Computed values

Crystal; Symmetry; System; Method; Remark; Surface energy [J/m²]
monoclinic Ta2Nb3N5 (100); C2; 5.2 Å film; TPSS; doubtful: it includes the strain energy of another functional's geometry; 3.29